compound; case; functional; remark; result
gas-phase reaction of IrCl3 with HI giving the oxidative-addition product IrHCl3I; -; CCSD(T)//ωB97X-D3(BJ); "the same calculation in ωB97M-V missed its lab check on transition metals' reaction enthalpies; strong spin-orbit coupling is left out"; 298 K reaction enthalpy -64.8 kJ/mol
a-InZnO (In:Zn = 1:3); "O atom (bonded to 2 In and 1 Zn; 2.92 Å from the defect) at an O vacancy holding one H (charge -1; as H on metal; the missing O was bonded to 3 In and 1 Zn; nearest metals Zn at 1.8 Å, In at 1.9 Å, Zn at 2.0 Å, In at 2.8 Å and In at 3.7 Å)"; DFT-r2SCAN; "such values missed their lab check; a learned potential made the glass; it may ionize in a larger cell; metals trap two of the electrons, and in HSE06 such forms are almost never as stable as charge +1; includes a lasting rearrangement of the glass"; "electric quadrupole coupling constant C_Q of the O-17 nucleus 4.30 MHz; quadrupole asymmetry parameter η 0.31"